Simulation summary

We ran r2SCAN meta-GGA on Sn3(PO4)2 (P21/c) and found that its elastic constant (C46) is -0.9 GPa.
We ran r2SCAN meta-GGA on kyawthuite (BiSbO$_{4}$) (C2/c, monoclinic) and found that its elastic constant (C44) is 104 GPa, its elastic constant (C55) is 75.0 GPa, its elastic constant (C66) is 51.5 GPa, its elastic constant (C15) is -35.7 GPa, its elastic constant (C25) is -4.3 GPa and its elastic constant (C35) is -62.6 GPa.